Calculated properties

harmonic transition-state theory on rev-vdW-DF2 predicts that the dissociation of Al(CH3CH(CH2)CH3)2Cl* into Al(CH3CH(CH2)CH3)2* and Cl* on Al/Ir-terminated IrAl(110) (remark: this method missed its lab check on barriers; the saddle has no imaginary mode on a rigid slab; the saddle is mainly another motion than the bond's breaking) has a log10 of the backward rate constant in s⁻¹ (300 °C, per site at unit coverages) of 11.3 and a log10 of the reaction probability per collision from the gas (300 °C) of 0.0.
PBE0-D3(BJ)//ωB97X-D3(BJ) gives RuBr2(CO)2 → RuBr(CO)2 + Br (gas phase) (remark: not checked against measurements) a bond dissociation energy at 0 K of 2.47 eV.
DD-r²SCAN gives indium at a substitutional site neighboring the carbon interstitial in Si (charge-state-specific ground-state geometry) a transition level above valence band (0/-1) of 0.63 eV, a pressure coefficient of the transition level's height above the valence band (0/-1) of -7 meV/GPa and a pressure coefficient of the transition level's depth below the conduction band (0/-1) of -10 meV/GPa.
ωB97M-V//PBE0-D3(BJ) gives the gas-phase reaction Hf(OiPr)4 + NH3 → Hf(NH2)(OiPr)3 + iPrOH (remark: not checked against measurements; the saddle lies below the separated products; the barrier from the reactants' complex may be much higher) an activation enthalpy at 298 K (one step, from separated reactants) of 34.4 kJ/mol, a Gibbs energy of activation at 298 K and 1 bar (one step, from separated reactants) of 90 kJ/mol, a Gibbs energy of activation at 500 K and 1 bar (one step, from separated reactants) of 127 kJ/mol and a Gibbs energy of activation at 700 K and 1 bar (one step, from separated reactants) of 164 kJ/mol.
ωB97M-V//ωB97X-D3(BJ) predicts that gaseous Co(O2CH)⁻ (rearranged, anion of: (formato)cobalt) has a ground-state spin multiplicity of 4.
r²SCAN+rVV10 gives adsorbed OH on bare Al(111) (adsorbed as the whole molecule, 0.91 per square nanometre) a deformation energy of the surface of 0.10 eV, a deformation energy of the adsorbate of 0.01 eV, an interaction energy of the deformed adsorbate and surface of -4.05 eV, a nonlocal dispersion term of the adsorption energy of -0.10 eV, a zero-point energy change on adsorption of 0.12 eV and a highest harmonic wavenumber of the adsorbate of 3646 cm-1.
HSE06 on r²SCAN geometries gives an O atom (neighbours Ga at 1.88 Å (which has 4 O), Zn at 1.88 Å (3 O), Zn at 2.02 Å (4 O); 3.17 Å from the defect) at an O vacancy (charge +1; the missing O was bonded to 3 In and 1 Zn; nearest metals In at 2.0 Å, Zn at 2.0 Å, In at 2.4 Å, In at 2.8 Å and Zn at 3.7 Å) in a-InGaZnO (In:Ga:Zn = 1:1:2) (remark: not checked against measurements; a learned potential made the glass; this form is never the stable one in HSE06) an isotropic ¹⁷O hyperfine coupling of -51.5 MHz, a principal ¹⁷O hyperfine value (smallest in size) of -41.6 MHz, a principal ¹⁷O hyperfine value (middle in size) of -41.8 MHz and a principal ¹⁷O hyperfine value (largest in size) of -71.2 MHz.
r²SCAN-D4//ωB97X-D3(BJ) predicts that the gas-phase dissociation ZnClI → ZnCl + I (remark: not checked against measurements) has a bond dissociation energy at 0 K of 3.23 eV.
PBEsol ΔSCF on r²SCAN+rVV10 geometries predicts that a Cl atom (in AlClHO; bonded to Al) of the adsorbed product of the step O-AlCl2* + H2O → O-AlCl(OH)* + HCl (earlier: AlCl3 monomer binds at O-H and loses Cl as HCl) on (101) surface of α-cristobalite SiO2 with a single-silanol density of 4.9 nm⁻² (0.61 nm⁻² coverage) (remark: not checked against measurements; the product may have lower forms) has a core-level Cl 2p3/2 binding-energy shift (relative to Cl bonded to Al in gaseous AlCl3) of -1.29 eV.
DFT (PBEsol) predicts that the band of the bend of NH bonded to two Si (one mode per cell) at the reacting site after the step N-H* + Hf(OMe)4 → N-Hf(OMe)3* + MeOH on β-Si3N4(0001) surface terminated with 6.0 NH2 and 6.0 NH per nm² (A_cell = 1.5 nm²) (remark: such values missed their lab check in r2SCAN+rVV10; the product may have lower forms) has a harmonic wavenumber of 1113 cm-1.
ωB97X-D3(BJ) gives gaseous RuCl(CO)4⁺ (singlet, cation of: tetracarbonylchlororuthenium) a largest C-Ru-Cl angle of 163 degrees.
HSE06 hybrid DFT predicts that oxygen vacancy in amorphous indium–gallium–zinc oxide (In:Ga:Zn atomic ratio 2:1:3) (mean of 4 O sites, each with 3 In + 1 Zn nearest neighbours) (remark: a learned potential made the glass; not checked against measurements; the RPA puts such levels lower in energy; leaves out sites that trap nothing; some of its traps are shallow in r2SCAN, and may ionise in a larger cell) has a transition level below conduction band (+2/0) of -0.19 eV, a transition level below conduction band (+2/0, after any downhill hop at each charge) of -0.74 eV and a transition level below conduction band (+2/0, with both charges kept at one site) of -0.15 eV.
harmonic transition-state theory on RPBE//rev-vdW-DF2 predicts that dissociation of adsorbed W(OH)F4 into WOF4* and H* on Si-terminated t-WSi2(112) (tetragonal) (remark: a lower minimum than the products' lies just after the saddle) has a log10 of the backward rate constant in s⁻¹ (300 °C, per site at unit coverages) of -3.2.
rev-vdW-DF2 predicts that Sb substitutional at the Sn site of freestanding single-layer 1T-SnSe2 (remark: not checked against measurements) has a formation energy when neutral (from solid Sb and α-Sn) of 0.71 eV.
HSE06 hybrid DFT gives LaCu2Sn2 (space group P4/nmm) (r2SCAN-optimized geometry) a ballistic conductance per area (across the (001) plane) of 0.307 ×10¹⁵ S/m², a ballistic conductance per area (across the (100) plane) of 0.464 ×10¹⁵ S/m², a ballistic conductance per area (across the (110) plane) of 0.442 ×10¹⁵ S/m², a ballistic conductance per area (across the (101) plane) of 0.451 ×10¹⁵ S/m² and a ballistic conductance per area (across the (111) plane) of 0.435 ×10¹⁵ S/m².
r2SCAN meta-GGA gives an O atom (bonded to 3 In and 1 Zn; 3.02 Å from the defect) at interstitial H (charge +1; as a hydroxyl; nearest metals Zn at 2.3 Å, Ga at 2.4 Å, Zn at 2.8 Å, In at 3.0 Å and Ga at 3.1 Å) in a-InGaZnO4 (remark: such values missed their lab check; a learned potential made the glass; the structure isn't a minimum in HSE06; includes a lasting rearrangement of the glass) a quadrupole coupling C_Q of ¹⁷O of -2.32 MHz and a field-gradient asymmetry η of 0.75.